Simulation summary

Compound; Symmetry; Method; Birefringence δ; Index of refraction (n)
ZnBe2N2; I4/mmm; r2SCANh, of the electrons alone, at long wavelengths; 0.244; 2.181